Computed values

We ran r2SCAN meta-GGA on a Zn atom (with a share of the trapped electrons; neighbours O at 2.06, 2.10 and 2.24 Å; nearest metal Zn at 2.57 Å; 1.67 Å from the defect) at an O vacancy (charge 0; the missing O was bonded to 1 In and 2 Zn; nearest metals Zn at 1.7 Å, Zn at 1.7 Å, In at 2.5 Å, Ga at 3.6 Å and Zn at 3.6 Å) in InGaZnO<sub>4</sub> (amorphous, quench rate = 270 K/ps) (remark: such values missed their lab check; a learned potential made the glass) and found that its ⁶⁷Zn NMR quadrupolar coupling parameter C_Q is 19.0 MHz and its electric-field-gradient (EFG) asymmetry η is 0.75.